DFT results

Lu1 O3 Rh1 (No. 62) by G0W0 with the Bethe-Salpeter equation (from r²SCAN) => calculated optical gap E_opt from G_0W_0 plus the Bethe-Salpeter equation 1.86 eV, lowest G₀W₀-BSE excitation energy at Q = 0 1.91 eV, calculated electron–hole binding energy counted in the optical gap E_opt 0.46 eV [measured: band gap 2.2 eV (perovskite, approximate value)]